First-principles data

compound  symmetry  case  functional  result
NiTe5  Cmmm  P = 1.5 GPa  DFT (LDA)  electronic DOS in a window of about ±0.2 eV centered on the Fermi energy 0.464 states/eV per atom
Ta2HfCN2  I4mm  -  HSE12s+SOC  electronic DOS in a window of about ±0.2 eV centered on the Fermi energy 0.235 states/eV per atom
Sn3CdTeSSe2  Amm2  keeping the CdZn3TeSSe2 lattice  r2SCAN+rVV10+SOC  electronic DOS in a window of about ±0.2 eV centered on the Fermi energy 0.314 states/eV per atom
NbHfC2  Pmmn  -  DFT (LDA)  electronic DOS in a window of about ±0.2 eV centered on the Fermi energy 0.314 states/eV per atom
SnCoFe2  F-43m  -  DFT-HSE06  electronic DOS in a window of about ±0.2 eV centered on the Fermi energy 0.530 states/eV per atom; spin polarization ratio near the Fermi energy -60.33 %; maximum site-projected spin moment 3.203 μB
Sn5Ge2Si3  Imm2  -2.4% biaxial strain parallel to (100)  SCAN  electronic DOS in a window of about ±0.2 eV centered on the Fermi energy 0.105 states/eV per atom
Pb3AuBa  I4mm  keeping the BaAuIn3 lattice  DFT-HSE06  electronic DOS in a window of about ±0.2 eV centered on the Fermi energy 0.439 states/eV per atom
AgMg3Ba2  R-3m  -  rev-vdW-DF2  electronic DOS in a window of about ±0.2 eV centered on the Fermi energy 0.879 states/eV per atom
SnGdN  P4/nmm  P = 2 GPa  HSEsol  electronic DOS in a window of about ±0.2 eV centered on the Fermi energy 0.363 states/eV per atom; spin polarization ratio near the Fermi energy 31.43 %; maximum site-projected spin moment 6.912 μB
1T-palladium diselenide  -  P = 20 GPa  DFT-r2SCAN  electronic DOS in a window of about ±0.2 eV centered on the Fermi energy 0.387 states/eV per atom; average Fermi velocity 6.685 10⁵ m/s
IrCoW  Imm2  -  DFT-r2SCAN  electronic DOS in a window of about ±0.2 eV centered on the Fermi energy 0.817 states/eV per atom; average Fermi velocity 3.579 10⁵ m/s; spin polarization ratio near the Fermi energy -51.45 %; maximum site-projected spin moment 1.467 μB
Co3TaTi4  P4/mmm  -  BLYP  electronic DOS in a window of about ±0.2 eV centered on the Fermi energy 1.046 states/eV per atom
Ir3Hf  Pm-3m  P = 2 GPa  DFT-PBEsol  electronic DOS in a window of about ±0.2 eV centered on the Fermi energy 0.688 states/eV per atom; average Fermi velocity 5.075 10⁵ m/s
Ge3SnTe4  I-42m  on the lattice of Cd3SnTe4  DFT (LDA)  electronic DOS in a window of about ±0.2 eV centered on the Fermi energy 0.311 states/eV per atom
AlMo2  P63/mmc  -  DFT-r2SCAN  electronic DOS in a window of about ±0.2 eV centered on the Fermi energy 0.755 states/eV per atom; unscreened plasma energy averaged over polarisation directions 5.004 eV; Drude ħω_p (ab-plane component) 4.993 eV; Drude ħω_p (c-axis component) 5.028 eV; direction-averaged resistivity scaling figure of merit (ρ0λ) 9.186 10⁻¹⁶ Ω m²; ρ0λ within the basal plane 8.775 10⁻¹⁶ Ω m²
IrGe2  Pnnm  -  DFT-r2SCAN  electronic DOS in a window of about ±0.2 eV centered on the Fermi energy 0.390 states/eV per atom
Zn3La2Ca  P4/mmm  -  N12  electronic DOS in a window of about ±0.2 eV centered on the Fermi energy 0.894 states/eV per atom
SnAu2Cd  Fm-3m  -  WC  electronic DOS in a window of about ±0.2 eV centered on the Fermi energy 0.390 states/eV per atom; average Fermi velocity 11.13 10⁵ m/s
Sc2NiAs  Amm2  -  WC  electronic DOS in a window of about ±0.2 eV centered on the Fermi energy 0.647 states/eV per atom; average Fermi velocity 2.649 10⁵ m/s
MgNbTi  Imm2  -  DFT-PBEsol  electronic DOS in a window of about ±0.2 eV centered on the Fermi energy 0.652 states/eV per atom; average Fermi velocity 3.640 10⁵ m/s; shear modulus (VRH average) 51.10 GPa; VRH Young's modulus 131.0 GPa; unscreened plasma energy averaged over polarisation directions 3.847 eV; direction-averaged resistivity scaling figure of merit (ρ0λ) 14.13 10⁻¹⁶ Ω m²
TaMgSb  P4/nmm  -  DFT (LDA)  electronic DOS in a window of about ±0.2 eV centered on the Fermi energy 0.748 states/eV per atom
Sn2Ag  I4/mcm  -  DFT-r2SCAN  electronic DOS in a window of about ±0.2 eV centered on the Fermi energy 0.378 states/eV per atom
MoNb2Hf  Immm  -  vdW-DF3-opt1  electronic DOS in a window of about ±0.2 eV centered on the Fermi energy 1.113 states/eV per atom; average Fermi velocity 4.267 10⁵ m/s
NiAgIn  F-43m  -  DFT-HSE06  electronic DOS in a window of about ±0.2 eV centered on the Fermi energy 0.410 states/eV per atom; average Fermi velocity 9.736 10⁵ m/s; shear modulus (VRH average) 14.85 GPa; VRH Young's modulus 42.14 GPa; elastic tensor component C11 113.4 GPa; elastic tensor component C12 73.71 GPa